First-principles data

r2SCAN run on scandium titanium niobium nitride Sc₃TiNb₃N₈ [R-3m] finished: formation energy = -1.69 eV/atom
r2SCAN+rVV10 run on C₁₆H₁₂Cl₂HgN₄O₂ [P-1] finished: calculated band gap = 2.16 eV